- Rb2AgCl3 [Pnma]: r²SCAN+rVV10 Cl rms displacement from equilibrium along a, ⟨u_a²⟩^(1/2), at 298 K 0.161 Å, u_rms(Cl) along b at 298 K 0.157 Å, root mean square atomic displacement (Cl, ∥ c, 298 K) 0.162 Å
- YGaTeO6 [P-31c, No. 163]: r²SCAN root mean square atomic displacement (Y, ∥ c, 298 K) 0.060 Å, root-mean-square displacement of yttrium perpendicular to the c axis at 298 K 0.072 Å, root mean square atomic displacement (Ga, ∥ c, 298 K) 0.077 Å, root-mean-square displacement of gallium perpendicular to the c axis at 298 K 0.059 Å, root mean square atomic displacement (Te, ∥ c, 298 K) 0.060 Å, root-mean-square displacement of tellurium perpendicular to the c axis at 298 K 0.052 Å